DFT results

Task: estimate the hybrid DFT (HSE06) result for the MgH2Se2O8(001) surface (P2_1/c, monoclinic) (top layer a half layer of Mg, then O, from the bulk band edges).
Answer: EA 4.34 eV

Q: What does DFT (r2SCAN) give for the EuPdCd(001) surface (Pnma, orthorhombic) (top layer Cd, then Pd)?
A: The work function is 3.61 eV.

Task: estimate the hybrid DFT (HSE06) result for a random solid solution of In0.2Sc1.8Ge2O7 (C2/m, monoclinic).
Answer: calculated energy gap 5.77 eV

Q: What does r²SCAN with HSE06 band edges give for a N_{O} center in pyrochlore lutetium stannate (site 48f at 0.41 0.12 0.12)?
A: The PL FWHM (300 K, electron capture, initial charge 0) is 0.67 eV.

Q: What does hybrid DFT (HSE06) give for the BaSrCu2O4(100) surface (Amm2, orthorhombic) (top layer BaCuO2, then SrCuO2, from the bulk band edges)?
A: The EA is 0.91 eV.

Q: What does r²SCAN with HSE06 band edges give for F on S's site in HoCuS2 (Pnma) (site 4c at 0.3 0.25 0.26) (remark: 4f levels left out)?
A: The (-1/+1) thermodynamic transition level above the valence band edge is 2.31 eV and the (-1/+1) thermodynamic transition level below the conduction band edge is 0.31 eV.

Task: estimate the hybrid DFT (HSE06) result for the (Ta_{Hf} + Sc_{Hf}) complex in HfZrO4 (hafnium zirconate) (Pc, monoclinic) (an ordered alloy) (remark: shallow levels aren't counted).
Answer: highest thermodynamically stable charge state 1 e

Q: What does r²SCAN+U give for Fe(SeO3)F (P21/c)?
A: The distance to the convex hull is 0.0 meV/atom and the ρ_calc is 4.32 g/cm3.